Simulation summary

1. MgO:Be (rock salt, 2 Be_Mg in 16 f.u.), one quasi-random cell, (001) film clamped to the lattice of TiN, space group P1, pseudocubic axes a ≤ b: PBEsol (remark: the same calculation in r2SCAN+rVV10 missed its lab check; r2SCAN+rVV10 missed a lab check of how strain shifts anatase's soft mode) soft-mode frequency along the a axis 435 cm-1, soft-mode frequency along the b axis 384 cm-1, ω_soft (E ∥ c) 442 cm-1, proportion of the ionic dielectric response along a arising from the soft phonon 0.16, soft-mode dielectric strength normalised to the sum over all polar phonons (E ∥ b) 0.29, soft-mode fraction of the ionic dielectric constant along c 0.21
2. anatase-type TiO2 containing 2 oxygen vacancies and 4 Ti-site Sc for every 8 formula units, most stable configuration found, cell and ions fully relaxed, C2/m symmetry, ideal anatase axes (a ≤ b): LDA (remark: the same calculation in r2SCAN+rVV10 missed its lab check; the anatase cell is partly reconstructed) soft-mode frequency along the a axis 148 cm-1, soft-mode frequency along the b axis 335 cm-1, ω_soft (E ∥ c) 335 cm-1, proportion of the ionic dielectric response along a arising from the soft phonon 0.18, soft-mode dielectric strength normalised to the sum over all polar phonons (E ∥ b) 0.39, soft-mode fraction of the ionic dielectric constant along c 0.27
3. coherent periodic TiO2/ZrO2 multilayer in the anatase structure with (001)-oriented layers, 1 and 1 cation planes in turn, stress-free, space group C2, the ideal anatase cell's axes a ≤ b: r2SCAN+rVV10 (remark: this method missed its lab check; the cell is polar, so this may be a frozen ferroelectric's response) soft-mode frequency along the a axis 112 cm-1, soft-mode frequency along the b axis 112 cm-1, ω_soft (E ∥ c) 112 cm-1, proportion of the ionic dielectric response along a arising from the soft phonon 0.49, soft-mode dielectric strength normalised to the sum over all polar phonons (E ∥ b) 0.49, soft-mode fraction of the ionic dielectric constant along c 0.43
4. perovskite SrTiO3:Ba (4 Ba_Sr per 8 f.u.), one quasi-random cell, (001) film at +1% biaxial strain, space group Ama2, pseudocubic axes a ≤ b: PBEsol (remark: the same calculation in r2SCAN+rVV10 missed its lab check; for one orientation of the dopants; the cell is polar, so this may be a frozen ferroelectric's response; r2SCAN+rVV10 missed a lab check of how strain shifts anatase's soft mode; omits the quantum motion that keeps real SrTiO3 non-polar) soft-mode frequency along the a axis 140 cm-1, soft-mode frequency along the b axis 140 cm-1, ω_soft (E ∥ c) 82 cm-1, proportion of the ionic dielectric response along a arising from the soft phonon 0.22, soft-mode dielectric strength normalised to the sum over all polar phonons (E ∥ b) 0.22, soft-mode fraction of the ionic dielectric constant along c 0.77
5. rutile-structured TiO2, (100) film at +2% biaxial strain, space group Pnn2, the ideal rutile cell's axes: LDA (remark: the same calculation in r2SCAN+rVV10 missed its lab check; functionals disagree on how polar it is; the cell is polar, so this may be a frozen ferroelectric's response; r2SCAN+rVV10 missed a lab check of how strain shifts anatase's soft mode; undoped rutile TiO2 comes out much too soft) soft-mode frequency along the a axis 122 cm-1, soft-mode frequency along the b axis 84 cm-1, ω_soft (E ∥ c) 67 cm-1, proportion of the ionic dielectric response along a arising from the soft phonon 0.98, soft-mode dielectric strength normalised to the sum over all polar phonons (E ∥ b) 0.99, soft-mode fraction of the ionic dielectric constant along c 1
6. La-doped rutile TiO2 with 1 La replacing Ti and 1 interstitial Li per 8 formula units, lowest-energy arrangement identified, zero stress, space group P1, ideal rutile cell setting with a ≤ b: r2SCAN+rVV10 (remark: this method missed its lab check; the rutile cell is partly reconstructed; the cell is polar, so this may be a frozen ferroelectric's response; undoped rutile TiO2 comes out much too soft) soft-mode frequency along the a axis 228 cm-1, soft-mode frequency along the b axis 239 cm-1, ω_soft (E ∥ c) 115 cm-1, proportion of the ionic dielectric response along a arising from the soft phonon 0.13, soft-mode dielectric strength normalised to the sum over all polar phonons (E ∥ b) 0.13, soft-mode fraction of the ionic dielectric constant along c 0.18
7. rock-salt CaO, stress-free, space group Fm-3m, pseudocubic axes a ≤ b ≤ c: LDA (remark: the same calculation in r2SCAN+rVV10 missed its lab check) soft-mode frequency along the a axis 291 cm-1, soft-mode frequency along the b axis 291 cm-1, ω_soft (E ∥ c) 291 cm-1, proportion of the ionic dielectric response along a arising from the soft phonon 1, soft-mode dielectric strength normalised to the sum over all polar phonons (E ∥ b) 1, soft-mode fraction of the ionic dielectric constant along c 1
8. rutile cell of 8 TiO2 formula units with substitution of 1 La for Ti and 1 Cl for O, most stable configuration found, fully relaxed cell, orthorhombic Imm2, parent rutile axes with a ≤ b: PBEsol (remark: the same calculation in r2SCAN+rVV10 missed its lab check; the cell is polar, so this may be a frozen ferroelectric's response; undoped rutile TiO2 comes out much too soft) soft-mode frequency along the a axis 71 cm-1, soft-mode frequency along the b axis 71 cm-1, ω_soft (E ∥ c) 155 cm-1, proportion of the ionic dielectric response along a arising from the soft phonon 0.31, soft-mode dielectric strength normalised to the sum over all polar phonons (E ∥ b) 0.31, soft-mode fraction of the ionic dielectric constant along c 0.11
9. perovskite compound SrSnO3, (111) film, +2% epitaxial strain, P21/c structure, pseudocubic cell with a ≤ b ≤ c: LDA (remark: the same calculation in r2SCAN+rVV10 missed its lab check; r2SCAN+rVV10 missed a lab check of how strain shifts anatase's soft mode) soft-mode frequency along the a axis 151 cm-1, soft-mode frequency along the b axis 151 cm-1, ω_soft (E ∥ c) 136 cm-1, proportion of the ionic dielectric response along a arising from the soft phonon 0.11, soft-mode dielectric strength normalised to the sum over all polar phonons (E ∥ b) 0.11, soft-mode fraction of the ionic dielectric constant along c 0.26
10. rutile-phase TiO2 containing 4 Al in place of Ti and 2 vacant O sites per 8 formula units, lowest-energy arrangement identified, zero stress, space group P1, ideal rutile cell setting with a ≤ b: r2SCAN+rVV10 (remark: this method missed its lab check; the rutile cell is probably only metastable; undoped rutile TiO2 comes out much too soft) soft-mode frequency along the a axis 134 cm-1, soft-mode frequency along the b axis 119 cm-1, ω_soft (E ∥ c) 395 cm-1, proportion of the ionic dielectric response along a arising from the soft phonon 0.18, soft-mode dielectric strength normalised to the sum over all polar phonons (E ∥ b) 0.27, soft-mode fraction of the ionic dielectric constant along c 0.20
11. anatase (TiO2)_8 containing 1 substitutional Si at Ti positions, (101)-oriented film under 0% biaxial strain, space group P-42m, axes of the ideal anatase cell: PBEsol (remark: the same calculation in r2SCAN+rVV10 missed its lab check; r2SCAN+rVV10 missed a lab check of how strain shifts anatase's soft mode) soft-mode frequency along the a axis 162 cm-1, soft-mode frequency along the b axis 163 cm-1, ω_soft (E ∥ c) 231 cm-1, proportion of the ionic dielectric response along a arising from the soft phonon 0.10, soft-mode dielectric strength normalised to the sum over all polar phonons (E ∥ b) 0.10, soft-mode fraction of the ionic dielectric constant along c 0.12
12. Ga/F co-doped SrTiO3 perovskite (1 Ga replacing Ti and 1 F replacing O per 4 f.u.), configuration: lowest-energy found, stress: none, space group: Pm, axes: pseudocubic (a ≤ b ≤ c): LDA (remark: the same calculation in r2SCAN+rVV10 missed its lab check; the cell is polar, so this may be a frozen ferroelectric's response; omits the quantum motion that keeps real SrTiO3 non-polar) soft-mode frequency along the a axis 136 cm-1, soft-mode frequency along the b axis 138 cm-1, ω_soft (E ∥ c) 102 cm-1, proportion of the ionic dielectric response along a arising from the soft phonon 0.46, soft-mode dielectric strength normalised to the sum over all polar phonons (E ∥ b) 0.10, soft-mode fraction of the ionic dielectric constant along c 0.23
13. (111)-oriented SrTiO3/LaScO3 perovskite superlattice, repeat unit of 2 then 2 cation planes, zero applied stress, P1 symmetry, axes a ≤ b ≤ c of the pseudocubic cell: PBEsol (remark: the same calculation in r2SCAN+rVV10 missed its lab check; the cell is polar, so this may be a frozen ferroelectric's response; omits the quantum motion that keeps real SrTiO3 non-polar) soft-mode frequency along the a axis 146 cm-1, soft-mode frequency along the b axis 147 cm-1, ω_soft (E ∥ c) 151 cm-1, proportion of the ionic dielectric response along a arising from the soft phonon 0.29, soft-mode dielectric strength normalised to the sum over all polar phonons (E ∥ b) 0.10, soft-mode fraction of the ionic dielectric constant along c 0.17
14. sulfur-alloyed rutile TiO2 containing 1 S in place of O per 8 formula units, stress-free, space group Cm, the ideal rutile cell's axes a ≤ b: PBEsol (remark: the same calculation in r2SCAN+rVV10 missed its lab check; the cell is polar, so this may be a frozen ferroelectric's response; undoped rutile TiO2 comes out much too soft) soft-mode frequency along the a axis 90 cm-1, soft-mode frequency along the b axis 90 cm-1, ω_soft (E ∥ c) 131 cm-1, proportion of the ionic dielectric response along a arising from the soft phonon 0.18, soft-mode dielectric strength normalised to the sum over all polar phonons (E ∥ b) 0.16, soft-mode fraction of the ionic dielectric constant along c 0.11
15. rutile TiO2 with 2 Ga_Ti and 1 V_O per 8-f.u. cell, lowest-energy configuration sampled, (001) thin film at -2% biaxial epitaxial strain, space group P1, axes referred to ideal rutile with a ≤ b: PBEsol (remark: the same calculation in r2SCAN+rVV10 missed its lab check; functionals disagree on whether it's polar; the cell is polar, so this may be a frozen ferroelectric's response; r2SCAN+rVV10 missed a lab check of how strain shifts anatase's soft mode; undoped rutile TiO2 comes out much too soft) soft-mode frequency along the a axis 57 cm-1, soft-mode frequency along the b axis 57 cm-1, ω_soft (E ∥ c) 131 cm-1, proportion of the ionic dielectric response along a arising from the soft phonon 0.20, soft-mode dielectric strength normalised to the sum over all polar phonons (E ∥ b) 0.33, soft-mode fraction of the ionic dielectric constant along c 0.21
16. La/Al co-doped SrTiO3 perovskite (1 La replacing Sr and 1 Al replacing Ti per 4 f.u.), lowest arrangement found, (110) film clamped to the lattice of SrRuO3, space group P1, pseudocubic axes a ≤ b: PBEsol (remark: the same calculation in r2SCAN+rVV10 missed its lab check; functionals disagree on how polar it is; for one orientation of the dopants; the cell is polar, so this may be a frozen ferroelectric's response; r2SCAN+rVV10 missed a lab check of how strain shifts anatase's soft mode; omits the quantum motion that keeps real SrTiO3 non-polar) soft-mode frequency along the a axis 83 cm-1, soft-mode frequency along the b axis 97 cm-1, ω_soft (E ∥ c) 134 cm-1, proportion of the ionic dielectric response along a arising from the soft phonon 0.40, soft-mode dielectric strength normalised to the sum over all polar phonons (E ∥ b) 0.16, soft-mode fraction of the ionic dielectric constant along c 0.28
17. Ruddlesden-Popper-type Sr3Ti2O7, film orientation: (001), biaxial strain: -0.5%, space group: I4/mmm, axes: ideal Ruddlesden-Popper cell with a ≤ b: PBEsol (remark: the same calculation in r2SCAN+rVV10 missed its lab check; r2SCAN+rVV10 missed a lab check of how strain shifts anatase's soft mode) soft-mode frequency along the a axis 96 cm-1, soft-mode frequency along the b axis 96 cm-1, ω_soft (E ∥ c) 189 cm-1, proportion of the ionic dielectric response along a arising from the soft phonon 0.11, soft-mode dielectric strength normalised to the sum over all polar phonons (E ∥ b) 0.11, soft-mode fraction of the ionic dielectric constant along c 0.36
18. Ruddlesden-Popper Sr2TiO4, (001) film at +1% biaxial strain, space group I4/mmm, the ideal Ruddlesden-Popper cell's axes a ≤ b: LDA (remark: the same calculation in r2SCAN+rVV10 missed its lab check; r2SCAN+rVV10 missed a lab check of how strain shifts anatase's soft mode) soft-mode frequency along the a axis 106 cm-1, soft-mode frequency along the b axis 106 cm-1, ω_soft (E ∥ c) 224 cm-1, proportion of the ionic dielectric response along a arising from the soft phonon 0.87, soft-mode dielectric strength normalised to the sum over all polar phonons (E ∥ b) 0.87, soft-mode fraction of the ionic dielectric constant along c 0.31
19. perovskite SrHfO3 with 1 Al and 1 Ta both substituting for Hf per 8 formula units, lowest-energy configuration found, zero stress, space group P-1, pseudocubic axes with a ≤ b ≤ c: LDA (remark: the same calculation in r2SCAN+rVV10 missed its lab check) soft-mode frequency along the a axis 64 cm-1, soft-mode frequency along the b axis 64 cm-1, ω_soft (E ∥ c) 64 cm-1, proportion of the ionic dielectric response along a arising from the soft phonon 0.13, soft-mode dielectric strength normalised to the sum over all polar phonons (E ∥ b) 0.30, soft-mode fraction of the ionic dielectric constant along c 0.15
20. Ruddlesden-Popper-type Ca3Zr2O7, (001) film at 0% biaxial strain, space group Cmc21, the ideal Ruddlesden-Popper cell's axes a ≤ b: LDA (remark: the same calculation in r2SCAN+rVV10 missed its lab check; r2SCAN+rVV10 missed a lab check of how strain shifts anatase's soft mode) soft-mode frequency along the a axis 96 cm-1, soft-mode frequency along the b axis 96 cm-1, ω_soft (E ∥ c) 86 cm-1, proportion of the ionic dielectric response along a arising from the soft phonon 0.12, soft-mode dielectric strength normalised to the sum over all polar phonons (E ∥ b) 0.12, soft-mode fraction of the ionic dielectric constant along c 0.32
21. aluminum- and molybdenum-doped TiO2 anatase (2 Al and 1 Mo in place of titanium in 16 formula units), most stable configuration found, cell and ions fully relaxed, P-4m2 symmetry, ideal anatase axes (a ≤ b): LDA (remark: the same calculation in r2SCAN+rVV10 missed its lab check) soft-mode frequency along the a axis 210 cm-1, soft-mode frequency along the b axis 210 cm-1, ω_soft (E ∥ c) 259 cm-1, proportion of the ionic dielectric response along a arising from the soft phonon 0.12, soft-mode dielectric strength normalised to the sum over all polar phonons (E ∥ b) 0.12, soft-mode fraction of the ionic dielectric constant along c 0.10
22. perovskite SrTiO3:Ba (3 Ba_Sr per 4 f.u.), lowest arrangement found, (110) film at +2% biaxial strain, space group Pm, pseudocubic axes a ≤ b: r2SCAN+rVV10 (remark: this method missed its lab check; for one orientation of the dopants; the cell is polar, so this may be a frozen ferroelectric's response; r2SCAN+rVV10 missed a lab check of how strain shifts anatase's soft mode; omits the quantum motion that keeps real SrTiO3 non-polar) soft-mode frequency along the a axis 172 cm-1, soft-mode frequency along the b axis 172 cm-1, ω_soft (E ∥ c) 163 cm-1, proportion of the ionic dielectric response along a arising from the soft phonon 0.11, soft-mode dielectric strength normalised to the sum over all polar phonons (E ∥ b) 0.11, soft-mode fraction of the ionic dielectric constant along c 0.19
23. perovskite SrTiO3 with 1 La for Sr and 1 Al for Ti in 8 formula units, one quasi-random cell, stress-free, space group P1, pseudocubic axes a ≤ b ≤ c: r2SCAN+rVV10 (remark: this method missed its lab check; the cell is polar, so this may be a frozen ferroelectric's response; omits the quantum motion that keeps real SrTiO3 non-polar) soft-mode frequency along the a axis 67 cm-1, soft-mode frequency along the b axis 67 cm-1, ω_soft (E ∥ c) 67 cm-1, proportion of the ionic dielectric response along a arising from the soft phonon 0.10, soft-mode dielectric strength normalised to the sum over all polar phonons (E ∥ b) 0.40, soft-mode fraction of the ionic dielectric constant along c 0.48
24. (111)-oriented SrTiO3/CaZrO3 perovskite superlattice, 3 and 1 cation planes in turn, stress-free, space group R3, pseudocubic axes a ≤ b ≤ c: PBEsol (remark: the same calculation in r2SCAN+rVV10 missed its lab check; the cell is polar, so this may be a frozen ferroelectric's response; omits the quantum motion that keeps real SrTiO3 non-polar) soft-mode frequency along the a axis 171 cm-1, soft-mode frequency along the b axis 170 cm-1, ω_soft (E ∥ c) 170 cm-1, proportion of the ionic dielectric response along a arising from the soft phonon 0.20, soft-mode dielectric strength normalised to the sum over all polar phonons (E ∥ b) 0.14, soft-mode fraction of the ionic dielectric constant along c 0.16